With rev-vdW-DF2, we obtain for the band of the O-H stretch of OH bonded to Si (2 modes per cell) at the reacting site after the step O-HfBr3* + H2O → O-HfBr2(OH)* + HBr (earlier: HfBr4 binds at O-H and loses Br as HBr) on α-cristobalite SiO2(101) with 4.9 single silanols per nm² (1.6 nm² cell) (remark: the product may have lower forms) a mean length of the stretching bonds of 0.975 Å.